Simulation summary

C10H6AgNO2 (P-1) by r2SCAN+rVV10 shifted to the HSE06 gap -> long-wavelength refractive index 1.92, electronic part of the relative permittivity (ε<sub>el</sub>) 3.70, real part of the complex refractive index at 589 nm 2.00, long-wavelength birefringence 0.562, Δn(589 nm) 0.647, Abbe value 16
C<sub>15</sub>H<sub>14</sub>N<sub>4</sub>O (P-1) by r2SCAN+rVV10 shifted to the HSE06 gap -> long-wavelength refractive index 1.77, electronic part of the relative permittivity (ε<sub>el</sub>) 3.15, real part of the complex refractive index at 589 nm 1.82, long-wavelength birefringence 0.234, Δn(589 nm) 0.262, Abbe value 25
C<sub>5</sub>H<sub>8</sub>NO<sub>8</sub>PSr<sub>2</sub> (P-1) by r2SCAN+rVV10 shifted to the HSE06 gap -> long-wavelength refractive index 1.61, electronic part of the relative permittivity (ε<sub>el</sub>) 2.59, real part of the complex refractive index at 589 nm 1.62, long-wavelength birefringence 0.077, Δn(589 nm) 0.080, Abbe value 63
Fe<sub>21</sub>O<sub>23</sub> (P1) by r2SCAN+U shifted to the HSE06 gap -> long-wavelength refractive index 2.28, electronic part of the relative permittivity (ε<sub>el</sub>) 5.18, real part of the complex refractive index at 589 nm 2.41, long-wavelength birefringence 0.096, Δn(589 nm) 0.192, direct absorption edge (α = 1 μm⁻¹) 1.74 eV